crystal, symmetry, case, theory, remark, result
silicon, -, "Co interstitial defect, charge +1, spin 1, about Td symmetry, nucleus: Si with 4 Si at 2.36 to 2.39 Å and 1 Co at 2.74 Å, 2.74 Å from the atom with the most spin, mean of 6 alike", hybrid DFT (HSE06), the isotropic part lacks core polarization, weakest principal silicon-29 hyperfine coupling -6.24 MHz; middle principal silicon-29 HFC value by magnitude -7.55 MHz; silicon-29 hyperfine interaction along the principal axis of strongest coupling -8.99 MHz
"m-phase ZrO2 (P21/c), uncompensated V_O site fraction 3.12%", -, "Zr32O62 supercell, zero stress", hybrid DFT (HSE06), not checked against measurements, mean static dielectric constant at fixed strain 19.4; tr(ε∞)/3 4.99; smallest principal component of the clamped static dielectric tensor 16.2; intermediate principal value of the clamped static dielectric tensor 20.1; largest principal static εr at constant strain 21.8
amorphous InGaZnO4 generated with a cooling rate of 270 K/ps, -, "O atom (bonded to 2 Ga and 1 Zn; 2.99 Å from the defect) at an O vacancy holding two H (charge 0; as two H on metals; the missing O was bonded to 2 In and 1 Ga; nearest metals Ga at 1.8 Å, In at 2.3 Å, Zn at 2.8 Å, In at 2.9 Å and Zn at 3.5 Å)", LAK on r²SCAN geometries, such values missed their lab check; a learned potential made the glass; includes a lasting rearrangement of the glass, ¹⁷O quadrupole coupling constant (C_Q) 5.15 MHz
2-atom copper nucleus on the clean distorted cubic TaN(100) surface, -, no reaction with the surface, DFT-PBEsol, "the same calculation in r2SCAN+rVV10 missed its lab check; the heaped form may be barely stable, or a saddle; a soft, vacancy-free slab, unlike the real crystal", energy of the heaped or upright form less the flat-lying form 0.92 eV
reaction HF + SiF(NHSiH3)3 → SiF2(NHSiH3)2 + SiH3(NH2) in aqueous solution, -, "in pure water, 1 M undissociated molecules, continuum solvation only", r²SCAN-D4/SMD//B3LYP-D4, checked against only a few measurements; the continuum hydrates HF too weakly, Gibbs free energy of reaction at 25 °C -72.6 kJ mol⁻¹
amorphous ternary oxide containing gallium and zinc in a mole ratio of 2 to 1, -, "Ga atom (bonded to 5 O; 2.37 Å from the defect) at interstitial H (charge -1; as a hydroxyl; nearest metals Ga at 2.4 Å, Ga at 2.4 Å, Ga at 2.5 Å, Ga at 2.5 Å and Ga at 2.6 Å)", DFT (r2SCAN), "not checked against measurements; a learned potential made the glass; metals trap two of the electrons, and in HSE06 such forms are almost never as stable as charge +1; without the cell's charged background, about 0.2 eV higher per unit of positive charge; with the core hole its sign may differ", Ga 1s BE shift (initial state only) vs. mean Ga BE of the defect-free film 0.53 eV; initial-state Ga 1s core-level binding energy shift relative to the same atom in the defect-free structure 0.23 eV
amorphous In-Ga-Zn oxide (In:Ga:Zn = 2:1:2), -, "O atom (neighbours Zn at 1.99 Å (which has 4 O), In at 2.05 Å (4 O), In at 2.12 Å (5 O), Zn at 2.12 Å (4 O); 3.0 Å from the defect) at an O vacancy (charge 0; the missing O was bonded to 1 In, 1 Ga and 1 Zn; nearest metals Ga at 1.6 Å, Zn at 1.6 Å, In at 2.0 Å, In at 3.5 Å and Ga at 3.6 Å), 1 eV broadening, energy scale calibrated to ZnO's measured peak", LAK with a full core hole on r²SCAN geometries, not checked against measurements; a learned potential made the glass, oxygen K-edge photoabsorption cross section at peak 1 of 2 0.79 Mb; absolute height of the 2nd of 2 peaks in the oxygen K-edge absorption spectrum 0.70 Mb
Ta at the (11-24)[1-100] symmetric tilt grain boundary in hcp Ru, -, "substituting for Ru 1.8 Å from the boundary plane, one solute atom per 0.65 nm²", DFT (r2SCAN), this method missed its lab check, "solute segregation energy, referenced to a substitutional site in bulk Ru (negative values favour segregation) -0.39 eV"
wz-GaN with a cation-site Er concentration of 41.7%, -, "zero stress, one Ga28Er20N48 special quasirandom structure (SQS), single-domain", r²SCAN+rVV10, -, frozen-ion piezoelectric stress coefficient e33 -0.78 C/m²; ion-relaxation contribution to e33 2.72 C/m²; clamped-ion component C33 of the elastic tensor 322 GPa
bixbyite indium oxide, -, "migration of the Ar interstitial, path: the lowest for long-range travel, charge 0", DFT (r2SCAN), not checked against measurements, "diffusion barrier 2.64 eV; migration volume ΔVm = ∂Em/∂P 1.3 Å^3; rate of change of the diffusion barrier with equibiaxial tensile strain in the (001) plane, lowest value over orientations -123 meV/%; strain derivative of the migration barrier for biaxial strain in the (001) plane (tensile positive), maximum over orientations 86 meV/%; lowest (signed) strain coefficient of the migration energy among orientations, under uniaxial tension along [110] -68 meV/%; highest change in migration barrier per unit tensile strain over all orientations, uniaxial stress along [110] 114 meV/%"
N at the asymmetric 52.2° grain boundary (3 -4 0)/(2 -11 10) (Σ75) in fcc Cu, -, "putative ground state, 4.17 solutes/nm²", LAK + Landauer transport, the same calculation in r2SCAN missed its lab check on pure metals' clean boundaries; the solute changed the boundary's structure, segregation-induced change in GB specific resistance 0.528 fΩ m²; Sharvin-corrected specific resistance 0.730 fΩ m²; mean electron reflection probability 46.0 %; area-normalized Landauer conductance 0.6300 ×10¹⁵ S/m²
tetragonal scandium nickel silicide (ScNi2Si2), #139, -, r²SCAN + Boltzmann transport with electron-phonon scattering, this method missed its lab check on Hall coefficients for a constant mean free path, "ordinary Hall coefficient for B ∥ a and ωcτ ≪ 1 at 295 K (RH < 0 for electrons) 1.06 ×10⁻¹⁰ m³/C; initial slope dρ_H/dB of the ordinary Hall resistivity at 295 K for B ∥ c (negative if electron-like) -0.907 ×10⁻¹⁰ m³/C; ordinary Hall coefficient R0 in the weak-field limit at 295 K, averaged over directions (negative for electron-like carriers) 0.405 ×10⁻¹⁰ m³/C; phonon-limited Hall mobility at 295 K from direction-averaged transport coefficients 2.5 cm²/(V s)"